Computed values

Calculations on Cu on Si's site in 4H-SiC [P63mc] (4H polytype, hexagonal (h) Si site, charge -2, 1 unpaired electron, no free-carrier scattering, 1e20 defects/cm³, averaged over directions) with HSE06 (partly with r2SCAN force constants) + T-matrix and Boltzmann transport (remark: the same calculation in r2SCAN missed its lab check on dopants that give free carriers; the defect's scattering is probably a little low; leaves out scattering by the defect's spin or reorientation; rough, as its electronic state depends on the k-points) yield a phonon thermal conductivity at room temperature with defect-induced force-constant changes but no mass difference of 185 W/mK.